Relaxed structures from a DFT study of Ti on B's site in BN (F-43m)

They can include metastable forms and reference structures, such as a clean host or a free molecule. Learned potentials proposed many of the starting structures, and made any amorphous part.

A periodic cell (B127N128Ti, charge +1), relaxed in r2SCAN:
256
Lattice="-7.2192 7.2192 7.2192 7.2192 -7.2192 7.2192 7.2192 7.2192 -7.2192" pbc="T T T"
B 7.226 5.361 -5.36
B 5.36 7.227 -5.36
N 4.51 4.511 -4.511
N 8.124 4.481 -4.48
N 6.315 6.316 -4.506
N 4.479 8.125 -4.48
B 3.609 3.611 -3.61
B 7.218 3.592 -3.592
B 5.408 5.409 -3.599
B 3.591 7.219 -3.592
N 4.517 2.71 -2.71
N 8.119 2.699 -2.699
N 2.709 4.518 -2.71
N 6.316 4.51 -2.703
N 4.509 6.317 -2.703
N 2.698 8.12 -2.699
B 3.628 1.813 -1.812
B 7.218 1.801 -1.8
B 10.818 1.81 -1.81
B 1.812 3.629 -1.812
B 5.417 3.612 -1.802
B 9.02 3.608 -1.801
B 3.61 5.418 -1.802
B 7.218 5.414 -1.801
B 1.8 7.219 -1.8
B 5.413 7.219 -1.801
B 3.607 9.021 -1.801
B 1.809 10.819 -1.81
N 1.043 1.044 -1.044
N 4.514 0.904 -0.903
N 8.12 0.901 -0.901
N 11.724 0.903 -0.902
N 2.737 2.739 -0.906
N 6.316 2.707 -0.901
N 9.922 2.709 -0.902
N 0.902 4.515 -0.903
N 4.519 4.52 -0.901
N 8.119 4.512 -0.902
N 2.706 6.317 -0.901
N 6.317 6.318 -0.901
N 0.9 8.121 -0.901
N 4.511 8.12 -0.902
N 2.708 9.923 -0.902
N 0.902 11.725 -0.902
Ti -0.001 0 0
B 3.621 0 0
B 7.218 0 0
B 10.816 0 0
B 5.417 1.806 0.001
B 9.019 1.806 0
B 1.857 1.858 -0.008
B -0.001 3.622 0
B 3.626 3.627 0.001
B 7.218 3.61 0
B 1.804 5.418 0.001
B 5.417 5.419 0.001
B -0.001 7.219 0
B 3.608 7.219 0
B 1.804 9.02 0
B -0.001 10.817 0
N 4.514 -0.904 0.904
N 8.12 -0.901 0.901
N 11.724 -0.903 0.903
N 2.712 0.903 0.903
N 6.316 0.901 0.901
N 9.922 0.904 0.904
N 0.902 2.713 0.903
N 4.515 2.709 0.903
N 8.12 2.707 0.902
N -0.905 4.515 0.904
N 2.708 4.516 0.903
N 6.317 4.512 0.902
N 0.9 6.318 0.901
N 4.511 6.318 0.902
N -0.902 8.121 0.901
N 2.706 8.121 0.901
N 0.902 9.924 0.904
N -0.904 11.725 0.903
N 1.043 -1.044 1.045
N -1.046 1.044 1.045
B 3.628 -1.813 1.813
B 7.218 -1.801 1.801
B 10.818 -1.81 1.811
B 5.417 0.001 1.806
B 9.019 -0.001 1.806
B 3.618 1.81 1.811
B 7.218 1.801 1.801
B 10.808 1.813 1.813
B -1.814 3.629 1.813
B 1.809 3.619 1.811
B 5.416 3.608 1.802
B 9.019 3.612 1.802
B -0.001 5.418 1.806
B 3.607 5.417 1.802
B 7.219 5.414 1.801
B -1.802 7.219 1.801
B 1.8 7.219 1.801
B 5.413 7.22 1.801
B -0.002 9.02 1.806
B 3.61 9.02 1.802
B -1.812 10.819 1.811
B 1.812 10.81 1.813
B 1.857 -0.008 1.859
B -0.009 1.858 1.859
N 4.517 -2.71 2.711
N 8.119 -2.699 2.7
N 2.737 -0.906 2.739
N 6.316 -0.901 2.707
N 9.922 -0.902 2.709
N 0.902 0.903 2.714
N 4.515 0.902 2.709
N 8.12 0.901 2.707
N -0.907 2.739 2.739
N 2.707 2.708 2.708
N 6.317 2.699 2.7
N 9.919 2.71 2.711
N -2.711 4.518 2.711
N 0.901 4.516 2.709
N 4.508 4.509 2.701
N 8.12 4.51 2.704
N -0.902 6.317 2.707
N 2.698 6.318 2.7
N 6.314 6.316 2.705
N -2.7 8.12 2.7
N 0.9 8.121 2.707
N 4.509 8.122 2.704
N -0.904 9.923 2.709
N 2.709 9.92 2.711
B 3.609 -3.611 3.611
B 7.218 -3.592 3.593
B 1.812 -1.813 3.629
B 5.417 -1.802 3.612
B 9.02 -1.801 3.608
B -0.001 0 3.622
B 3.626 0 3.627
B 7.218 0 3.61
B -1.814 1.813 3.629
B 1.809 1.81 3.62
B 5.416 1.801 3.608
B 9.019 1.802 3.612
B -3.612 3.611 3.611
B -0.001 3.627 3.627
B 3.608 3.609 3.609
B 7.218 3.592 3.593
B -1.803 5.418 3.612
B 1.8 5.417 3.608
B 5.405 5.406 3.591
B -3.593 7.219 3.593
B -0.001 7.219 3.61
B 3.591 7.219 3.593
B -1.802 9.021 3.608
B 1.801 9.02 3.612
N 4.51 -4.511 4.512
N 8.124 -4.481 4.481
N 2.709 -2.71 4.519
N 6.316 -2.703 4.511
N 0.902 -0.904 4.515
N 4.519 -0.901 4.52
N 8.119 -0.902 4.513
N -0.905 0.904 4.515
N 2.708 0.902 4.516
N 6.317 0.902 4.513
N -2.711 2.71 4.519
N 0.901 2.709 4.516
N 4.508 2.701 4.509
N 8.12 2.704 4.511
N -4.513 4.511 4.512
N -0.902 4.52 4.52
N 2.7 4.509 4.509
N 6.312 4.481 4.481
N -2.705 6.317 4.511
N 0.901 6.318 4.513
N 4.479 6.313 4.481
N -4.482 8.125 4.481
N -0.903 8.12 4.513
N 2.702 8.122 4.511
B 7.226 -5.361 5.361
B 5.408 -3.6 5.409
B 3.61 -1.802 5.418
B 7.218 -1.801 5.414
B 1.804 0.001 5.419
B 5.417 0 5.419
B -0.001 1.806 5.419
B 3.607 1.801 5.418
B 7.219 1.801 5.414
B -1.803 3.612 5.418
B 1.8 3.608 5.418
B 5.405 3.59 5.407
B -3.601 5.409 5.409
B -0.001 5.419 5.419
B 3.589 5.406 5.407
B 7.21 5.361 5.361
B -5.362 7.227 5.361
B -1.802 7.219 5.414
B 1.8 7.22 5.414
B 5.36 7.211 5.361
N 6.174 6.175 6.175
N 6.315 -4.506 6.317
N 4.509 -2.703 6.317
N 2.706 -0.901 6.318
N 6.317 -0.902 6.319
N 0.9 0.901 6.318
N 4.511 0.902 6.318
N -0.902 2.707 6.318
N 2.698 2.699 6.319
N 6.314 2.704 6.316
N -2.705 4.51 6.317
N 0.901 4.512 6.318
N 4.479 4.481 6.314
N -4.507 6.316 6.317
N -0.903 6.318 6.319
N 2.703 6.316 6.316
B 5.36 -5.361 7.228
B 3.591 -3.592 7.219
B 1.8 -1.801 7.219
B 5.413 -1.801 7.219
B -0.001 0 7.22
B 3.608 0 7.22
B -1.802 1.801 7.219
B 1.8 1.801 7.22
B 5.413 1.801 7.22
B -3.593 3.592 7.219
B -0.001 3.61 7.22
B 3.591 3.592 7.22
B -5.362 5.361 7.228
B -1.802 5.414 7.219
B 1.8 5.414 7.22
B 5.36 5.361 7.211
N 4.479 -4.481 8.125
N 2.698 -2.699 8.121
N 0.9 -0.901 8.121
N 4.511 -0.902 8.121
N -0.902 0.901 8.121
N 2.706 0.901 8.122
N -2.7 2.699 8.121
N 0.9 2.707 8.122
N 4.509 2.703 8.122
N -4.482 4.481 8.125
N -0.903 4.512 8.121
N 2.702 4.51 8.122
B 3.607 -1.801 9.022
B 1.804 -0.001 9.02
B -0.002 1.806 9.02
B 3.61 1.802 9.021
B -1.802 3.608 9.022
B 1.801 3.612 9.021
N 2.708 -0.902 9.923
N 0.902 0.904 9.924
N -0.904 2.709 9.923
N 2.709 2.71 9.92
B 1.809 -1.81 10.819
B -0.001 0 10.817
B -1.812 1.81 10.819
B 1.812 1.813 10.81
N 0.902 -0.903 11.725
N -0.904 0.903 11.725

A periodic cell (B127N128Ti, net moment 1 μB), relaxed in r2SCAN:
256
Lattice="-7.2192 7.2192 7.2192 7.2192 -7.2192 7.2192 7.2192 7.2192 -7.2192" pbc="T T T"
B 7.248 5.375 -5.375
N 8.129 4.477 -4.476
N 6.318 6.322 -4.51
B 3.614 3.615 -3.615
B 7.223 3.595 -3.595
B 5.414 5.416 -3.609
B 5.4 9.034 -3.591
N 4.523 2.715 -2.714
N 8.12 2.698 -2.698
N 11.733 2.704 -2.703
N 2.713 4.522 -2.713
N 6.319 4.513 -2.706
N 4.51 6.32 -2.705
N 2.693 8.122 -2.695
N 6.313 8.124 -2.704
N 4.504 9.933 -2.697
B 3.631 1.817 -1.817
B 7.219 1.801 -1.801
B 10.823 1.804 -1.804
B 1.817 3.628 -1.815
B 5.42 3.615 -1.805
B 9.022 3.606 -1.799
B 3.613 5.42 -1.805
B 7.219 5.415 -1.803
B 1.798 7.22 -1.799
B 5.413 7.22 -1.803
B 3.603 9.024 -1.798
B 1.803 10.828 -1.803
N 1.079 1.061 -1.061
N 4.517 0.905 -0.905
N 8.119 0.901 -0.9
N 11.72 0.901 -0.9
N 2.751 2.749 -0.909
N 6.318 2.708 -0.902
N 9.92 2.709 -0.9
N 0.904 4.514 -0.904
N 4.523 4.524 -0.903
N 8.119 4.513 -0.901
N 2.706 6.318 -0.901
N 6.318 6.32 -0.902
N 0.899 8.122 -0.899
N 4.511 8.121 -0.901
N 2.707 9.924 -0.899
N 0.899 11.73 -0.897
Ti -0.001 0 0
B 3.617 0 0
B 7.218 0 0
B 10.819 0 0
B 5.417 1.806 -0.001
B 9.019 1.806 0.002
B 1.855 1.852 -0.029
B 12.581 1.852 0.03
B -0.001 3.612 0
B 3.628 3.628 -0.004
B 7.218 3.611 0
B 10.808 3.628 0.005
B 1.804 5.416 -0.001
B 5.419 5.42 -0.001
B -0.001 7.219 0
B 3.608 7.219 0
B 1.804 9.023 0.002
B -0.001 10.826 0
N 4.517 -0.905 0.906
N 8.119 -0.901 0.901
N 11.72 -0.901 0.901
N 2.717 0.901 0.901
N 6.317 0.901 0.901
N 9.919 0.905 0.906
N 0.899 2.709 0.898
N 4.516 2.709 0.901
N 8.119 2.708 0.903
N 11.685 2.749 0.91
N 2.707 4.514 0.9
N 6.317 4.513 0.902
N 9.913 4.524 0.903
N 0.899 6.317 0.9
N 4.511 6.318 0.902
N -0.901 8.122 0.9
N 2.706 8.121 0.902
N 6.318 8.119 0.903
N 0.904 9.924 0.905
N 1.079 -1.061 1.062
N 13.357 1.061 1.062
B 3.631 -1.817 1.818
B 7.219 -1.801 1.802
B 10.823 -1.804 1.805
B 5.417 -0.001 1.806
B 9.019 0.001 1.806
B -0.031 1.844 1.845
B 3.613 1.804 1.805
B 7.217 1.801 1.802
B 10.805 1.817 1.818
B 1.803 3.61 1.803
B 5.414 3.606 1.8
B 9.016 3.615 1.806
B -0.003 5.415 1.804
B 3.603 5.414 1.799
B 7.217 5.415 1.804
B -1.801 7.22 1.8
B 1.798 7.218 1.8
B 5.413 7.218 1.804
B 0 9.023 1.804
B 3.613 9.018 1.806
B 1.817 10.81 1.815
B 1.855 -0.029 1.852
B 12.581 0.029 1.853
N 4.523 -2.715 2.715
N 8.12 -2.698 2.699
N 11.733 -2.704 2.704
N 2.751 -0.909 2.749
N 6.318 -0.902 2.709
N 9.92 -0.9 2.709
N 0.899 0.898 2.709
N 4.516 0.9 2.709
N 8.119 0.902 2.709
N 11.685 0.909 2.749
N -0.912 2.743 2.743
N 2.703 2.704 2.704
N 6.316 2.698 2.699
N 9.913 2.715 2.715
N -2.715 4.522 2.714
N 0.898 4.513 2.707
N 4.504 4.506 2.698
N 8.117 4.513 2.706
N -0.903 6.317 2.707
N 2.693 6.316 2.695
N 6.313 6.315 2.705
N -2.696 8.122 2.695
N 0.9 8.121 2.707
N 4.51 8.119 2.705
N -0.9 9.925 2.707
N 2.713 9.916 2.714
B 3.614 -3.615 3.616
B 7.223 -3.595 3.595
B 1.817 -1.815 3.629
B 5.42 -1.806 3.616
B 9.022 -1.8 3.606
B -0.001 0 3.613
B 3.628 -0.005 3.628
B 7.218 0 3.611
B 10.808 0.005 3.628
B 1.803 1.803 3.611
B 5.414 1.8 3.606
B 9.016 1.806 3.616
B -3.617 3.615 3.616
B -0.006 3.624 3.625
B 3.602 3.604 3.604
B 7.213 3.595 3.595
B -1.805 5.42 3.614
B 1.797 5.413 3.604
B 5.4 5.404 3.591
B -3.591 7.224 3.592
B -0.001 7.219 3.609
B 3.588 7.215 3.592
B -1.799 9.025 3.604
B 1.803 9.019 3.614
B 5.414 9.022 3.61
N 8.129 -4.477 4.477
N 2.713 -2.714 4.523
N 6.319 -2.706 4.513
N 0.904 -0.905 4.515
N 4.523 -0.903 4.525
N 8.119 -0.902 4.514
N 2.707 0.9 4.515
N 6.317 0.902 4.514
N 0.898 2.706 4.514
N 4.504 2.697 4.506
N 8.117 2.706 4.513
N -4.516 4.516 4.516
N -0.904 4.521 4.522
N 2.694 4.504 4.505
N 6.307 4.477 4.477
N -2.703 6.319 4.511
N 0.899 6.317 4.511
N 4.466 6.31 4.471
N -4.468 8.129 4.471
N -0.902 8.122 4.511
N 2.701 8.12 4.511
N 6.318 8.117 4.511
B 7.248 -5.375 5.376
B 5.414 -3.609 5.417
B 3.613 -1.805 5.421
B 7.219 -1.804 5.416
B 1.804 -0.001 5.416
B 5.419 -0.001 5.42
B -0.003 1.804 5.416
B 3.603 1.799 5.415
B 7.217 1.804 5.416
B -1.805 3.613 5.42
B 1.797 3.604 5.414
B 5.4 3.591 5.405
B -3.606 5.415 5.415
B -0.002 5.418 5.418
B 3.585 5.402 5.403
B 7.188 5.375 5.376
B -5.364 7.249 5.368
B -1.803 7.22 5.414
B 1.8 7.218 5.414
B 5.361 7.19 5.368
N 6.138 6.158 6.158
N 6.318 -4.51 6.322
N 4.51 -2.705 6.32
N 2.706 -0.902 6.318
N 6.318 -0.902 6.32
N 0.899 0.9 6.317
N 4.511 0.901 6.318
N -0.903 2.706 6.318
N 2.693 2.695 6.317
N 6.313 2.705 6.315
N -2.703 4.51 6.319
N 0.899 4.511 6.317
N 4.466 4.47 6.31
N -4.503 6.318 6.319
N -0.902 6.319 6.319
N 2.7 6.314 6.314
B 1.798 -1.799 7.221
B 5.413 -1.804 7.221
B -0.001 0 7.22
B 3.608 0 7.22
B -1.801 1.799 7.221
B 1.798 1.799 7.218
B 5.413 1.804 7.218
B -3.591 3.591 7.224
B -0.001 3.608 7.22
B 3.588 3.591 7.215
B -5.364 5.367 7.249
B -1.803 5.413 7.221
B 1.8 5.413 7.219
B 5.361 5.367 7.19
N 6.313 -2.705 8.124
N 0.899 -0.9 8.122
N 4.511 -0.901 8.121
N 2.706 0.902 8.121
N -2.696 2.695 8.123
N 0.9 2.706 8.121
N 4.51 2.705 8.119
N -4.468 4.47 8.129
N -0.902 4.511 8.122
N 2.701 4.51 8.12
N 6.318 4.51 8.117
B 5.4 -3.591 9.035
B 3.603 -1.799 9.025
B 1.804 0.001 9.023
B 0 1.804 9.024
B 3.613 1.805 9.018
B -1.799 3.604 9.026
B 1.803 3.613 9.019
B 5.414 3.609 9.023
N 2.707 -0.9 9.925
N 0.904 0.905 9.924
N -0.9 2.706 9.926
N 2.713 2.714 9.917
B 1.803 -1.803 10.829
B -0.001 0 10.827
B 1.817 1.815 10.811
N 0.899 -0.898 11.73

A periodic cell (B127N128Ti, charge -1, net moment 2 μB), relaxed in r2SCAN:
256
Lattice="-7.2192 7.2192 7.2192 7.2192 -7.2192 7.2192 7.2192 7.2192 -7.2192" pbc="T T T"
B 7.264 5.376 -5.375
B 5.374 7.265 -5.375
N 4.518 4.519 -4.518
N 8.132 4.463 -4.462
N 6.321 6.323 -4.508
N 4.462 8.133 -4.462
B 3.619 3.62 -3.619
B 7.227 3.591 -3.591
B 5.42 5.421 -3.614
B 3.59 7.228 -3.591
N 4.526 2.718 -2.717
N 8.122 2.693 -2.692
N 2.716 4.527 -2.717
N 6.321 4.512 -2.704
N 4.511 6.322 -2.704
N 2.692 8.123 -2.692
B 3.629 1.82 -1.819
B 7.221 1.799 -1.799
B 10.832 1.798 -1.797
B 1.819 3.63 -1.819
B 5.421 3.617 -1.807
B 9.026 3.602 -1.796
B 3.616 5.423 -1.807
B 7.221 5.415 -1.804
B 1.798 7.222 -1.799
B 5.414 7.222 -1.804
B 3.601 9.027 -1.796
B 1.797 10.833 -1.797
N 1.088 1.089 -1.089
N 4.515 0.906 -0.906
N 8.12 0.899 -0.899
N 11.726 0.897 -0.896
N 6.318 2.707 -0.902
N 9.923 2.707 -0.897
N 2.755 2.756 -0.913
N 0.905 4.516 -0.906
N 4.525 4.526 -0.904
N 8.12 4.512 -0.9
N 2.706 6.319 -0.902
N 6.319 6.32 -0.902
N 0.898 8.121 -0.899
N 4.511 8.122 -0.9
N 2.706 9.924 -0.897
N 0.895 11.728 -0.896
Ti -0.001 0 0.001
B 3.606 0 0
B 7.218 0 0
B 10.83 0 0
B 1.842 1.844 -0.045
B 5.413 1.804 -0.002
B 9.023 1.804 0.003
B -0.001 3.607 0
B 3.627 3.628 -0.008
B 7.218 3.61 0
B 1.803 5.414 -0.002
B 5.419 5.42 -0.002
B -0.001 7.219 0
B 3.608 7.219 0
B 1.803 9.024 0.003
B -0.001 10.831 0
N 4.515 -0.906 0.907
N 8.12 -0.899 0.9
N 11.726 -0.897 0.897
N 2.71 0.897 0.897
N 6.316 0.899 0.9
N 9.921 0.906 0.907
N 0.895 2.711 0.897
N 4.513 2.707 0.898
N 8.119 2.707 0.903
N -0.908 4.516 0.907
N 2.706 4.514 0.898
N 6.316 4.512 0.901
N 0.898 6.317 0.9
N 4.511 6.317 0.901
N -0.9 8.121 0.9
N 2.706 8.12 0.903
N 0.905 9.922 0.907
N -0.898 11.728 0.897
N 1.088 -1.089 1.09
N -1.09 1.089 1.09
B 3.629 -1.82 1.82
B 7.221 -1.799 1.8
B 10.832 -1.798 1.798
B 1.842 -0.046 1.844
B 5.413 -0.003 1.805
B 9.023 0.003 1.805
B -0.047 1.844 1.844
B 3.604 1.798 1.798
B 7.216 1.799 1.8
B 10.807 1.82 1.82
B -1.821 3.63 1.82
B 1.797 3.605 1.798
B 5.41 3.602 1.797
B 9.015 3.617 1.808
B -0.004 5.414 1.805
B 3.601 5.411 1.797
B 7.215 5.415 1.805
B -1.8 7.222 1.8
B 1.798 7.217 1.8
B 5.414 7.216 1.805
B 0.002 9.024 1.805
B 3.616 9.016 1.808
B -1.799 10.833 1.798
B 1.819 10.809 1.82
N 4.526 -2.718 2.718
N 8.122 -2.693 2.693
N 6.318 -0.902 2.708
N 9.923 -0.898 2.707
N 0.895 0.897 2.711
N 4.513 0.898 2.707
N 8.119 0.902 2.708
N 2.699 2.7 2.701
N 6.314 2.693 2.693
N 9.91 2.718 2.718
N -2.719 4.527 2.718
N 0.896 4.514 2.707
N 4.5 4.502 2.693
N 8.116 4.512 2.705
N -0.903 6.319 2.708
N 2.692 6.315 2.693
N 6.312 6.313 2.703
N -2.694 8.123 2.693
N 0.901 8.12 2.708
N 4.511 8.117 2.705
N -0.899 9.924 2.707
N 2.716 9.912 2.718
N 2.755 -0.913 2.757
N -0.915 2.756 2.757
B 3.619 -3.62 3.62
B 7.227 -3.591 3.592
B 1.819 -1.82 3.63
B 5.421 -1.808 3.617
B 9.026 -1.797 3.603
B -0.001 0 3.608
B 3.627 -0.009 3.628
B 7.218 0 3.61
B -1.821 1.82 3.63
B 1.797 1.798 3.606
B 5.41 1.797 3.603
B 9.015 1.808 3.617
B -3.621 3.62 3.62
B -0.01 3.628 3.628
B 3.598 3.6 3.6
B 7.209 3.591 3.592
B -1.809 5.423 3.617
B 1.796 5.411 3.603
B 5.398 5.399 3.59
B -3.592 7.228 3.592
B -0.001 7.219 3.61
B 3.59 7.21 3.592
B -1.798 9.027 3.603
B 1.807 9.016 3.617
N 4.518 -4.519 4.519
N 8.132 -4.463 4.463
N 2.716 -2.718 4.527
N 6.321 -2.705 4.513
N 0.905 -0.906 4.517
N 4.525 -0.904 4.527
N 8.12 -0.901 4.512
N -0.908 0.906 4.517
N 2.706 0.898 4.515
N 6.316 0.901 4.512
N -2.719 2.718 4.527
N 0.896 2.707 4.515
N 4.5 2.692 4.502
N 8.116 2.705 4.513
N -4.52 4.519 4.519
N -0.905 4.526 4.527
N 2.691 4.502 4.502
N 6.305 4.463 4.463
N -2.706 6.322 4.513
N 0.899 6.317 4.512
N 4.462 6.306 4.463
N -4.464 8.133 4.463
N -0.902 8.122 4.512
N 2.704 8.117 4.513
B 7.264 -5.376 5.376
B 5.42 -3.614 5.422
B 3.616 -1.808 5.423
B 7.221 -1.805 5.415
B 1.803 -0.003 5.415
B 5.419 -0.002 5.42
B -0.004 1.804 5.415
B 3.601 1.797 5.412
B 7.215 1.805 5.415
B -1.809 3.617 5.423
B 1.796 3.602 5.412
B 5.398 3.589 5.4
B -3.615 5.421 5.422
B -0.004 5.42 5.42
B 3.588 5.399 5.4
B 7.172 5.376 5.376
B -1.806 7.222 5.415
B 1.804 7.216 5.415
B 5.375 7.174 5.376
B -5.377 7.265 5.376
N 6.129 6.13 6.131
N 6.321 -4.508 6.323
N 4.511 -2.705 6.322
N 2.706 -0.902 6.319
N 6.319 -0.902 6.32
N 0.898 0.899 6.318
N 4.511 0.901 6.317
N -0.903 2.707 6.319
N 2.692 2.693 6.316
N 6.312 2.703 6.313
N -2.706 4.512 6.322
N 0.899 4.512 6.317
N 4.462 4.463 6.306
N -4.51 6.323 6.323
N -0.903 6.32 6.32
N 2.702 6.313 6.313
B 3.59 -3.591 7.229
B 1.798 -1.799 7.222
B 5.414 -1.805 7.223
B -0.001 0 7.22
B 3.608 0 7.22
B -1.8 1.799 7.222
B 1.798 1.799 7.217
B 5.414 1.805 7.217
B -3.592 3.591 7.229
B -0.001 3.61 7.22
B 3.59 3.591 7.211
B -1.806 5.415 7.223
B 1.804 5.415 7.217
B 5.375 5.376 7.174
B 5.374 -5.376 7.265
B -5.377 5.376 7.265
N 4.462 -4.463 8.133
N 2.692 -2.693 8.124
N 0.898 -0.899 8.122
N 4.511 -0.901 8.122
N -0.9 0.899 8.122
N 2.706 0.902 8.12
N -2.694 2.693 8.124
N 0.901 2.707 8.12
N 4.511 2.705 8.117
N -4.464 4.463 8.133
N -0.902 4.512 8.122
N 2.704 4.512 8.117
B 3.601 -1.797 9.027
B 1.803 0.003 9.025
B 0.002 1.804 9.025
B 3.616 1.808 9.016
B -1.798 3.602 9.027
B 1.807 3.617 9.016
N 2.706 -0.898 9.924
N 0.905 0.906 9.922
N -0.899 2.707 9.924
N 2.716 2.718 9.912
B 1.797 -1.798 10.834
B -0.001 0 10.832
B -1.799 1.798 10.834
B 1.819 1.82 10.809
N 0.895 -0.897 11.728
N -0.898 0.897 11.728
